DFT results

formula; space group; functional; electron mean free path at 300 K [nm]
Ni3In2S2; R-3m; phonons alone in PBEsol, at 300 K; 6.9
Pt3InAl2; P6/mmm; phonons alone in PBEsol, at 300 K; 13.8
TiAsTe; Immm; phonons alone in r²SCAN, at 300 K; 22.1
KBaSb2O6; Fm-3m; phonons alone in PBEsol, at 300 K; 7.8
YAg2In; Fm-3m; phonons alone in PBEsol, at 300 K; 8.1
NiBeSi; F-43m; phonons alone in PBEsol, at 300 K; 4.5
MgRh3Al2; P-3m1; phonons alone in PBEsol, at 300 K; 56.9
LiCu2S2; P-4m2; phonons alone in PBEsol, at 300 K; 6.2
Ti4InC3; R-3m; phonons alone in PBEsol, at 300 K; 13.7
LuScAs2; R-3m; phonons alone in PBEsol, at 300 K; 28.5
CsAuZn2; R-3m; phonons alone in PBEsol, at 300 K; 8.0
Ca2YbGa2H2; I4/mmm; phonons alone in PBEsol, at 300 K; 5.8
Hf2SnC; R-3m; phonons alone in PBEsol, at 300 K; 6.1
LaIrSi3; I4mm; phonons alone in PBEsol, at 300 K; 8.3
Li2NiSi; F-43m; phonons alone in PBEsol, at 300 K; 10.6
AlB2-type ZrB2; P6/mmm; phonons alone in PBEsol, at 300 K; 50.9
CaYCdTl; F-43m; phonons alone in PBEsol, at 300 K; 13.6
Lu2PS; R-3m; phonons alone in PBEsol, at 300 K; 11.1
CsAlSi; P4/nmm; phonons alone in PBEsol, at 300 K; 9.2
NaGaAl; P4/nmm; phonons alone in PBEsol, at 300 K; 10.3
Ca4Cd3; I4/mmm; phonons alone in PBEsol, at 300 K; 9.3
half-Heusler ZrRuSb; -; phonons alone in r²SCAN, at 300 K; 1.7
B2 HfOs; -; phonons alone in PBEsol, at 300 K; 72.0
ZrTiAs; I4/mmm; phonons alone in PBEsol, at 300 K; 9.2